DFT results

Within r²SCAN ΔSCF on r²SCAN+rVV10 geometries, a Cl atom (bonded to Al, and to Zr of the surface; one of 2 alike) of intact adsorbed AlCl3 on bare m-ZrO2(-111) surface (coverage 0.75 per nm²) (remark: its lab check passed, but had no case like this; at best metastable, as a reacted form is lower) is found to have an EB(Cl 2p3/2) (adsorbate-free surface E_vac = 0, calibrated to one experimental line) of 204.35 eV.